DFT results

Formula & Symmetry & Case & Method & Remark & net spin magnetic moment per cell [μB] & Largest local magnetic moment (spin contribution) [μB] \\
\hline
NaOTl & Pmmn, No. 59 & Pb replacing Tl, substitution level 1/8 & AM05 & doubtful: the moment doesn't fit the electron count, so bands are partly filled on this k-mesh & 0.557 & 0.137 \\